DFT results

Q: What does PET-OMAD-S (machine-learned potential) give for ordered CdS0.4Se0.4Te0.2 [Cm]?
A: The B_0 is 51 GPa.

Task: estimate the HSE result for a sheet of SnAsTe3.
Answer: mean density of states in a window of roughly ±0.4 eV centred on E_F 0.356 states/eV per atom

Task: estimate the r2SCAN+rVV10 result for a neutral gallium interstitial (Ga_{i}) in ordered Ga0.5Al2.5N2P [P3m1] (36-atom cell, from the pure elements).
Answer: formation enthalpy 4.1 eV

Q: What does r²SCAN give for Sr2In2Al [C2/m]?
A: The atomic volume is 31 Å3/atom.

Task: estimate the r²SCAN result for a substitutional phosphorus impurity at the boron site (P_{B}) in La2Pd6B [R-3m] (1 in 4).
Answer: mean density of states in a window of roughly ±0.4 eV centred on E_F 0.299 states/eV per atom

Q: What does PBEsol+D3(BJ) give for ordered Ga0.4Al0.6Sb0.8P0.2 [Cm]?
A: The calculated E_gap is 0.5 eV.

Task: estimate the MACE-MPA-0 (machine-learned potential) result for BaLaCuS3 [P21/m].
Answer: Hill shear modulus 24.03 GPa, E_Hill 61.53 GPa, ν_H 0.280, speed of sound (longitudinal, polycrystalline) 4.185 km s⁻¹, polycrystalline transverse sound velocity 2.312 km s⁻¹ and Debye characteristic temperature from elastic data 256.2 K

Q: What does r²SCAN give for the (11-20) surface plane of AuCoO2 [R-3m] (7.2 Å film)?
A: The maximum site-projected spin moment is 2.648 Bohr magnetons.

Task: estimate the HSE result for the (001) surface of NiAu2Sn4 [C2/m] (11.5 Å film).
Answer: mean density of states in a window of roughly ±0.2 eV centred on E_F 0.342 states/eV per atom

Task: estimate the optB88-vdW result for a neutral Ag-on-Ge antisite in Ag2SnGeTe4 [Fmm2] (32-atom cell).
Answer: mean density of states in a window of roughly ±0.4 eV centred on E_F 0.356 states/eV per atom

Task: estimate the v2-sregTM result for the (110) surface plane of TaIrSi [Pnma] (4.9 Å film).
Answer: mean density of states in a window of roughly ±0.2 eV centred on E_F 0.541 states/eV per atom

Q: What does r2SCAN+SOC give for the (10-10) surface plane of HfPtGe [P-62m] (5.8 Å film) (remark: doubtful: it includes the strain energy of another functional's geometry)?
A: The surface energy γ is 2.2 J m⁻².

Task: estimate the r²SCAN result for a substitutional boron impurity at the carbon site (B_{C}) (next to 6 Hf) in Hf2ZrC2N [P3m1] (25% B).
Answer: mean density of states in a window of roughly ±0.4 eV centred on E_F 0.220 states/eV per atom

Task: estimate the MS0 result for a substitutional cadmium impurity at the indium site (Cd_{In}) (next to 2 P and 2 Sb) in ordered In0.4Ga0.6P0.4Sb0.6 [Cm] (1 in 6) (remark: doubtful: it includes the strain energy of another functional's geometry).
Answer: substitutional energy 0.3 eV

Q: What does HSE give for the (11-20) surface plane of ordered GaP0.5As0.5 [R-3m] (9.8 Å film)?
A: The ionization potential (IP) is 5.3 eV.

Task: estimate the r2SCAN+rVV10 result for a sheet of MnSeF [P3m1] (1 layer).
Answer: mean density of states in a window of roughly ±0.2 eV centred on E_F 0.310 states/eV per atom, electron spin polarization in an energy window around E_F 99.99 % and maximum site-projected spin moment 3.993 Bohr magnetons

Q: What does HSE give for a substitutional platinum impurity at the palladium site (Pt_{Pd}) (13-fold site) in La2Rh2Pd4B [P4/mmm] (1 in 16) (remark: doubtful)?
A: The mean density of states in a window of roughly ±0.4 eV centred on E_F is 0.143 states/eV per atom.

Task: estimate the GGA-PBEsol result for Ba3Fe2PbO9 [P-3m1].
Answer: net magnetization 0.5 μB per atom

Task: estimate the r2SCAN+rVV10 result for a substitutional manganese impurity at the scandium site (Mn_{Sc}) in ScTe [P63/mmc] (1 in 16).
Answer: mean density of states in a window of roughly ±0.4 eV centred on E_F 0.626 states/eV per atom, electron spin polarization in an energy window around E_F -1.36 %, M_tot per cell 4.558 Bohr magnetons and maximum site-projected spin moment 4.305 Bohr magnetons

Task: estimate the LAK result for Fe3Ni4Pd [Cmmm].
Answer: mean density of states in a window of roughly ±0.4 eV centred on E_F 0.541 states/eV per atom, electron spin polarization in an energy window around E_F -55.69 % and maximum site-projected spin moment 3.161 Bohr magnetons

Q: What does PBEsol+DMFT give for a substitutional selenium impurity at the sulfur site (Se_{S}) (site 2 of 4) in VSn2NbS8 [P2/m] (1 in 16)?
A: The largest long-lived d-shell local moment in the paramagnetic state is 1.794 Bohr magnetons and the max. d-shell μ_inst is 2.302 Bohr magnetons.

Task: estimate the v2-sregTM result for the (100) surface plane of Cs2TeCl4Br2 [I4/mmm] (11.3 Å film).
Answer: ionization potential (IP) 6.4 eV

Q: What does SOGGA give for the (010) surface plane of MnZnF4 [P21/c] (4.8 Å film) (remark: not the ground state)?
A: The ionization potential (IP) is 5.9 eV.

Q: What does DD-r2SCANH give for a substitutional iridium impurity at the zirconium site (Ir_{Zr}) in ZrSiO4 [I41/amd] (1 in 6) (remark: doubtful)?
A: The calculated widest band gap in the vicinity of the Fermi level is 3.343 eV.
Experimentally, undoped ZrSiO4 (body-centred tetragonal, I41/amd) has a band gap of 6.5 eV (approximate).